Within vdW-DF-cx, CuAl2-type In2Cu (I4/mcm, tetragonal) ([001]–[100] shear strain: +4.5%) is found to have a density of states N(E) averaged over approximately E_F ± 0.2 eV of 0.364 states/eV per atom, an E(ε) − E(0) of 2.850 meV atom⁻¹ and a shear stress σ_s of 1.198 GPa.
orthorhombic TiRhPtAu (Pmmm, orthorhombic) (using the ZrRhPtAu cell parameters) was studied in MS-B86bl (remark: doubtful: the average over energy may be far from the value at the Fermi level itself, and can even change the other way), where its density of states N(E) averaged over approximately E_F ± 0.2 eV equals 0.303 states/eV per atom.